First-principles data

Within PET-OMat-S (machine-learned potential), IrPtCu2 (P4mm, no. 99) is found to have an incompressibility of 202 GPa.